DFT results

H-covered AlN(000-1), reaction InCH3(g) → InCH3* (adsorption of a growth species), H on three top atoms in four, 1.00 nm² cell / r²SCAN+rVV10 (remark: not checked against measurements) / adsorption energy (negative if bound) -1.23 eV
clean β2(2×4)-reconstructed GaAs(001), reaction P2(g) → P2* (adsorption of a growth species), 2.55 nm² surface cell / RPBE//r²SCAN+rVV10 (remark: not checked against measurements) / adsorption energy E_ads (negative if bound) -0.47 eV